First-principles data

## tetragonal ScTiO(110) surface [P4/nmm, #129], 8.9 Å film
MS0 results
near-Fermi-level density of states (DOS, window half-width ≈ 0.2 eV): 0.754 states/eV per atom

## IrIn2 [Fm-3m], (110) surface, 6.7 Å film
r2SCAN meta-GGA results
remark: doubtful
near-Fermi-level density of states (DOS, window half-width ≈ 0.2 eV): 0.474 states/eV per atom

## rhombohedral Ti3In2(10-11) surface [R-3m, #166], 3.9 Å film
GGA-PBEsol results
near-Fermi-level density of states (DOS, window half-width ≈ 0.2 eV): 1.276 states/eV per atom
spin polarization near the Fermi level: -16.64 %
highest spin moment of any atom: 0.913 Bohr magnetons

## cubic Ba3Pd4Zn4(001) surface [I-43m, #217], 7.9 Å film
DFT-LDA results
near-Fermi-level density of states (DOS, window half-width ≈ 0.2 eV): 0.494 states/eV per atom

## trigonal MgIr2Sn2 [P-3m1, #164]
r2SCAN meta-GGA results
near-Fermi-level density of states (DOS, window half-width ≈ 0.2 eV): 0.376 states/eV per atom

## tetragonal ZrTiGe(001) surface [I4/mmm, #139], 22.3 Å film
GGA-PBEsol results
near-Fermi-level density of states (DOS, window half-width ≈ 0.2 eV): 1.049 states/eV per atom

## hexagonal Mg2MnNi3(10-10) surface [P63/mmc, #194], 8.4 Å film
HSE06 hybrid DFT results
near-Fermi-level density of states (DOS, window half-width ≈ 0.2 eV): 0.273 states/eV per atom
spin polarization near the Fermi level: -20.46 %
highest spin moment of any atom: 3.898 Bohr magnetons

## monoclinic Zr4BTe4 [C2/m, #12]
HSEsol results
near-Fermi-level density of states (DOS, window half-width ≈ 0.2 eV): 0.246 states/eV per atom

## tetragonal SrRhCoSi2(100) surface [I-4m2, #119], 6.0 Å film
HSE06 hybrid DFT results
remark: doubtful
near-Fermi-level density of states (DOS, window half-width ≈ 0.2 eV): 0.422 states/eV per atom

## tetragonal Y2PtAl(110) surface [P4/mmm, #123], 12.5 Å film
r2SCAN meta-GGA results
near-Fermi-level density of states (DOS, window half-width ≈ 0.2 eV): 0.608 states/eV per atom

## Au3Cu, slab model of the (0001) surface, about 12 Å thick ({0001} on the underlying hexagonal axes)
r2SCAN meta-GGA results
remark: doubtful
near-Fermi-level density of states (DOS, window half-width ≈ 0.2 eV): 0.281 states/eV per atom

## tetragonal CaPd4Sn2(101) surface [I4/mcm, #140], 8.7 Å film
HSE06 hybrid DFT results
near-Fermi-level density of states (DOS, window half-width ≈ 0.2 eV): 0.321 states/eV per atom

## monoclinic Sc2Zr3C4(110) surface [C2/m, #12], 12.5 Å film
r2SCAN+SOC results
near-Fermi-level density of states (DOS, window half-width ≈ 0.2 eV): 0.390 states/eV per atom

## Ni3In [P63/mmc], (10-10) surface, 4.6 Å film
PBEsol+SOC results
near-Fermi-level density of states (DOS, window half-width ≈ 0.2 eV): 1.313 states/eV per atom
highest spin moment of any atom: 0.385 Bohr magnetons
maximum absolute m_orb over all atomic sites: 0.038 Bohr magnetons

## Co2Si-type Pd2Sn(010) surface, 8.7 Å film
r2SCAN-L results
near-Fermi-level density of states (DOS, window half-width ≈ 0.2 eV): 0.519 states/eV per atom

## monoclinic NbCuTe2(001) surface [P21/m, #11], 13.8 Å film
GGA-PBEsol results
near-Fermi-level density of states (DOS, window half-width ≈ 0.2 eV): 0.281 states/eV per atom

## NiBi [Cmcm], (100) surface, 7.4 Å film
HSE03+SOC results
near-Fermi-level density of states (DOS, window half-width ≈ 0.2 eV): 0.560 states/eV per atom

## Ru2CoAg [P3m1], (11-20) surface, 6.7 Å film
r2SCAN meta-GGA results
near-Fermi-level density of states (DOS, window half-width ≈ 0.2 eV): 0.744 states/eV per atom
spin polarization near the Fermi level: -5.66 %
highest spin moment of any atom: 2.124 Bohr magnetons

## monoclinic V2Sn3S10 [C2/m, #12], freestanding sheet, 2 layers
DFT-LDA results
near-Fermi-level density of states (DOS, window half-width ≈ 0.2 eV): 0.435 states/eV per atom
spin polarization near the Fermi level: 35.42 %
highest spin moment of any atom: 0.825 Bohr magnetons

## ScNiSn [F-43m], (110) surface, 8.6 Å film
r2SCAN meta-GGA results
near-Fermi-level density of states (DOS, window half-width ≈ 0.2 eV): 0.642 states/eV per atom

## monoclinic ZrTiC [C2/m, #12]
vdW-DF-cx results
near-Fermi-level density of states (DOS, window half-width ≈ 0.2 eV): 0.641 states/eV per atom

## trigonal Ag2AuIn(11-20) surface [P3m1, #156], 4.5 Å film
WC results
remark: doubtful
near-Fermi-level density of states (DOS, window half-width ≈ 0.2 eV): 0.418 states/eV per atom

## Rh6NiAl5 [Cmmm], (010) surface, 18.8 Å film
HSE06 hybrid DFT results
near-Fermi-level density of states (DOS, window half-width ≈ 0.2 eV): 0.163 states/eV per atom
spin polarization near the Fermi level: -3.63 %
highest spin moment of any atom: 1.411 Bohr magnetons

## TmNi2P2 [I4/mmm], (100) surface, 3.8 Å film
vdW-DF-cx+U+SOC results
remark: doubtful: the run may have ended in a false, metastable or unconverged electronic or spin state
near-Fermi-level density of states (DOS, window half-width ≈ 0.2 eV): 0.507 states/eV per atom
highest spin moment of any atom: 0.714 Bohr magnetons
maximum absolute m_orb over all atomic sites: 1.596 Bohr magnetons